formula	symmetry	measured	method	modulus of elasticity in shear [GPa]	Young's modulus E [GPa]	Poisson's ratio σ	ρ [g/cm3]	bulk modulus under hydrostatic loading [GPa]	universal anisotropy index A^U
ScPdSi	Pnma	-	r2SCAN	52.2	139	0.33	6.01	132	1.4
bismuth nickel oxide	R3, no. 146	-	r2SCAN+U	62.0	159	0.28	9.05	116	0.21
BaGa2As2	P21/c, no. 14	BaGa2As2 (phase not stated): density 5.53 g/cm³ (200 K, calculated from X-ray cell)	r2SCAN+rVV10	27.9	69.4	0.24	5.56	43.9	1.4
Ti2CoPt2CuAl2	P-4m2, no. 115	-	r2SCAN	65.7	176	0.34	9.73	184	2.6
BaPd2Zn	R-3m	-	r2SCAN	23.4	61.4	0.31	7.37	53.2	1.2
CmAs	Fm-3m, no. 225	-	r2SCAN+rVV10	52.4	128	0.22	10.4	77.0	0.88
Sc6Co7Al16	Fm-3m, no. 225	-	r2SCAN	89.9	220	0.22	4.30	131	0.20
Hf8Pd3In	P4/mmm, no. 123	-	r2SCAN	51.5	137	0.33	12.9	130	1.9
Na2Cu2ZrS4	C2/m, no. 12	-	r2SCAN	22.8	60.0	0.31	3.91	52.7	3.0
C20H18F4N2NiO6	P-1, no. 2	-	r2SCAN+rVV10	5.8	15.6	0.34	1.71	12.5	8.8
scandium sesquitelluride	C2/m, no. 12	Sc2Te3 (phase not stated): density 5.29 g/cm³	r2SCAN+rVV10	28.6	70.2	0.23	5.29	42.6	0.14
Y3Mg3Zn2Ga	P-62m	-	r2SCAN	30.0	77.1	0.28	4.39	59.5	3.4
ordered Mg0.5Hg0.5S	Pmc21, no. 26	-	r2SCAN	17.3	47.3	0.37	4.94	58.5	0.21
LaNiAuGe2	P4/nmm, no. 129	-	r2SCAN	55.4	143	0.29	9.57	114	0.27
Y2AuN	Cmcm	-	r2SCAN	41.6	111	0.33	8.50	110	1.9
BaMg2PtAg	I4mm	-	r2SCAN	19.3	51.3	0.33	6.62	49.6	0.10
Sr2Cu2Si	C2/c, no. 15	-	r2SCAN	22.9	58.5	0.28	4.82	42.2	0.98
TiNb2V2B6	Cmmm	-	r2SCAN	227	532	0.17	6.18	272	0.06
Co2Ni4Pd3	C2/m, no. 12	-	r2SCAN	69.2	186	0.34	10.2	198	2.5
MnCo3	Immm, no. 71	-	r2SCAN	109	273	0.25	8.33	181	0.75
CoNi2Cu	R-3m	-	r2SCAN	89.4	234	0.31	9.24	205	1.5
PBr5	Pbcm	density 3.6 g/cm³	r2SCAN+rVV10	4.2	11.2	0.32	3.65	10.0	0.96
Ru4RhGa5	P4/mmm, no. 123	-	r2SCAN	102	265	0.30	10.5	223	0.10
Y2PtAl6Si4	R-3m, no. 166	-	r2SCAN	54.8	137	0.25	4.25	92.0	0.22